Compound  System  Functional  Remark  Result
one Au atom on free-standing pristine monolayer 1H-MoS2, at 2% biaxial tension  -  RPBE on r2SCAN+rVV10 geometries  the same calculation in r2SCAN+rVV10 missed its lab check  binding energy (at its deepest site, against the free atom, positive if bound) 0.35 eV; energy relative to the free atom (at the transition state for passing through) 4.96 eV
o-Hf0.5Zr0.5O2(100) on a-Al2O3  Al atom (bonded to 6 O at 1.88 to 2.13 Å; 4.5 Å into the amorphous Al2O3 from the interface) in a stack  PBEsol ΔSCF on HSE06 geometries  atoms' shifts narrowly missed their lab check; one small model of the interface; the alloy is an ordered stand-in; the frozen core made Al's shifts 12% off in test molecules  core-level Al 2p binding-energy shift (relative to the mean line inside the amorphous Al2O3) 0.48 eV; initial-state part of the Al 2p shift (relative to the mean line inside the amorphous Al2O3) 0.55 eV; final-state (screening) part of the Al 2p shift (relative to the mean line inside the amorphous Al2O3) -0.07 eV
polar orthorhombic (Pca21) HfO2 with Te on 12.5% of the cation sites  stress-free, one quasi-random Hf28Te4O64 cell, uniform polarization reversal through the tetragonal structure  PBEsol  not checked against measurements; the tetragonal structure is distorted  switching barrier 105.8 meV per formula unit; energy of the reversed state relative to the start, with the dopants left in place 1.5 meV per formula unit; spontaneous polarization (half the charge switched along c) 44.9 μC/cm²
hydroxylated monoclinic ZrO2(-111), with 4.5 bridging OH per nm²  reaction O-H* + Zr(NMe2)4 → O-Zr(NMe2)3* + HNMe2 (Zr(NMe2)4 = tetrakis(dimethylamido)zirconium) at a full inhibitor layer of (dimethylamino)trimethylsilane (bound by SiMe3(NMe2) + H* → SiC3H9* + C2H7N; 3.0 per nm²), less one molecule per cell,, 1.33 nm² cell  ωB97M-V//r2SCAN+rVV10  not checked against measurements  reaction energy (from the separated reactants to the adsorbed products) -2.08 eV; reaction energy (from the separated reactants to the separated products) -1.19 eV
*CHCHO → *C2H2 + *O over W(110)  -  harmonic transition-state theory on rev-vdW-DF2  this method missed its lab check on barriers  log10 of the forward rate constant in s⁻¹ (200 °C) 11.2; log10 of the forward rate constant in s⁻¹ (300 °C) 11.5; log10 of the forward rate constant in s⁻¹ (400 °C) 11.7; log10 of the backward rate constant in s⁻¹ (300 °C, per site at unit coverages) -11.6
La in place of Al at the 180° domain wall on (21-30) in wurtzite AlN  an IDB* with a kink every 2½ cells, whose step moves those kinks, charge 0, one defect per 82 Å² of wall  r2SCAN on r2SCAN+rVV10 geometries  not checked against measurements  barrier for the wall to step through the defect (easier direction) 0.735 eV; barrier for the wall to step through the defect (harder direction) 0.803 eV; highest overall climb for the wall to pass the defect (easier direction) 1.241 eV; highest overall climb for the wall to pass the defect (harder direction) 1.280 eV; barrier for the same area of wall without the defect 1.027 eV
Rh(C2H5)F* → Rh(C2H5)* + F* on Al/Rh-terminated RhAl(110)  -  r2SCAN+rVV10//rev-vdW-DF2  the same calculation in rev-vdW-DF2 missed its lab check  activation barrier from the adsorbed reactant 0.09 eV
one Mn atom on free-standing pristine graphene  -  r2SCAN+rVV10  not checked against measurements; assumes that the spin changes freely  barrier to pass through the sheet from where it lands 8.27 eV
dried amorphous SiO2, with strained, exposed Si and 1.4 free OH per nm²  Cl atom (bonded to Si of the surface) of reacted AlCl3 (split into AlCl2 (on O) and Cl (on Si)), coverage 0.69 per nm²  r2SCAN on r2SCAN+rVV10 geometries  one small patch, and a learned potential made the glass; the surface is metastable, as it has a lower form; other products may be lower  Bader charge of Cl (ground state) -0.75 e; Bader charge of Cl (with the core hole, counting its charge) 0.03 e; adsorbate's gain of Bader electrons with the core hole (which overstates the charge transfer) 0.20
reaction 13/4 [AlCl3]2(g) + TiI4(g) + 13/2 H2(g) → Al3Ti(s) + 13/4 AlCl2I(g) + 1/4 AlI3(g) + 13 HCl(g)  -  RPBE//rev-vdW-DF2  this method missed its lab check, putting depositions too far uphill  electronic reaction energy 14.76 eV; reaction free energy with each gas at 1 bar (200 °C) 10.33 eV; reaction free energy with each gas at 1 bar (300 °C) 9.43 eV; reaction free energy with each gas at 1 bar (400 °C) 8.55 eV
zincblende InP  P_In, in its lowest form at each charge  DD-r2SCAN  -  isotropic principal value of the elastic dipole (positive if it expands the crystal) (charge +2, Fermi level at the valence band top) -5.6 eV
gas-phase dissociation Hf(OMe)4(NHMe2) → Hf(OMe)4 + HNMe2  -  ωB97M-V//ωB97X-D3(BJ)  not checked against measurements  bond dissociation energy at 0 K 0.78 eV